1. ZrCrAl₆ (P4/mmm, No. 123): r²SCAN T_CW 854 K
2. Zn₂FeCr₃O₈ (R-3m, No. 166): r²SCAN T_CW -262 K
3. MgCo2Ge (Fm-3m): r²SCAN (remark: The state that began with all its spins parallel has moments of quite other sizes, and lies 49 meV per spin above this order in r2SCAN, which is far less than in the model. So its spins don't follow the model, and none of these values can be relied on) T_CW -782 K
4. Ni₅GaSe₈ (F-43m, No. 216): r²SCAN T_CW -137 K, spin wave stiffness parameter D_sw 1080 meV Å², exchange stiffness constant 4.9 pJ/m